{"compound": "sodium iodide (100) with a titanium nitride (100) overlayer", "method": "r2SCAN+rVV10 with HSE06 band edges", "remark": "this method failed a lab check: a barrier's change between two metals on one substrate", "electron barrier [eV]": 1.15, "hole barrier [eV]": 3.32}
{"compound": "thorium dioxide (110) with a NbIr₃(110) overlayer", "method": "r2SCAN+rVV10 with HSE06 band edges", "remark": "this method failed a lab check: a barrier's change between two metals on one substrate", "electron barrier [eV]": 2.53, "hole barrier [eV]": 3.50}